Simulation summary

Compound  Space group  Case  Theory  Remark  Result
TaMoW2  Pmmm  on the lattice of TaNbW2  rSCAN  -  D(E) averaged from about 0.2 eV below to about 0.2 eV above EF 0.390 states/eV per atom; mean magnitude of the group velocity on the Fermi surface 7.434 10⁵ m/s
W2PtAl5  #123  -  GGA-PBEsol  -  D(E) averaged from about 0.2 eV below to about 0.2 eV above EF 0.531 states/eV per atom
Zr  #72  -  GGA-PBE  -  D(E) averaged from about 0.2 eV below to about 0.2 eV above EF 1.096 states/eV per atom; total energy with respect to the body-centered cubic phase -66.67 meV/atom
AgInSSe  #156  -  LDA  doubtful: the k-mesh, or the interpolation on it, may be too coarse  D(E) averaged from about 0.2 eV below to about 0.2 eV above EF 0.276 states/eV per atom
La2TiCoS6  Fm-3m  -  GGA-PBEsol  -  D(E) averaged from about 0.2 eV below to about 0.2 eV above EF 0.274 states/eV per atom; degree of spin polarisation around EF 28.83 %; largest single-site spin moment (m_max) 0.528 μ_B
RuBiFe2O6  #146  -  LDA  -  D(E) averaged from about 0.2 eV below to about 0.2 eV above EF 0.570 states/eV per atom; degree of spin polarisation around EF -62.80 %; largest single-site spin moment (m_max) 3.384 μ_B
AgCu2Sn  #25  -  LDA  doubtful  D(E) averaged from about 0.2 eV below to about 0.2 eV above EF 0.276 states/eV per atom
Sr2TiRuO6  #123  +3% [100] uniaxial strain, lateral dimensions fixed  GGA-PBE  -  D(E) averaged from about 0.2 eV below to about 0.2 eV above EF 0.379 states/eV per atom; ΔE vs. the undeformed cell 8.914 meV/atom; uniaxial normal stress (compression negative) 7.974 GPa
A15 Nb3Pt  #223  under an applied pressure of 6 GPa  LAK  -  D(E) averaged from about 0.2 eV below to about 0.2 eV above EF 1.192 states/eV per atom
NbW2Si6  #21  +3% [100] uniaxial strain, lateral dimensions fixed  r²SCAN  -  D(E) averaged from about 0.2 eV below to about 0.2 eV above EF 0.240 states/eV per atom; ΔE vs. the undeformed cell 14.99 meV/atom; uniaxial normal stress (compression negative) 11.14 GPa
NbC  #156  -  GGA-PBE  -  D(E) averaged from about 0.2 eV below to about 0.2 eV above EF 0.424 states/eV per atom
V6SnGe  Pm-3  -1.5% biaxial strain in the (001) plane  GGA-PBE  -  D(E) averaged from about 0.2 eV below to about 0.2 eV above EF 1.325 states/eV per atom; ΔE vs. the undeformed cell 4.587 meV/atom; average in-plane normal stress (+ tensile, − compressive) -4.034 GPa
Sn2CGe  #115  under an applied pressure of 4 GPa  revPBE  -  D(E) averaged from about 0.2 eV below to about 0.2 eV above EF 0.151 states/eV per atom; mean magnitude of the group velocity on the Fermi surface 3.830 10⁵ m/s
MoReS4  #160  under an applied pressure of 4.5 GPa  r2SCAN+rVV10  -  D(E) averaged from about 0.2 eV below to about 0.2 eV above EF 0.543 states/eV per atom
MgAu6Zn  #123  -  LDA (VWN)  -  D(E) averaged from about 0.2 eV below to about 0.2 eV above EF 0.328 states/eV per atom
WMo2  #69  +2% [001] uniaxial strain, lateral dimensions fixed  r²SCAN  -  D(E) averaged from about 0.2 eV below to about 0.2 eV above EF 0.490 states/eV per atom; mean magnitude of the group velocity on the Fermi surface 8.132 10⁵ m/s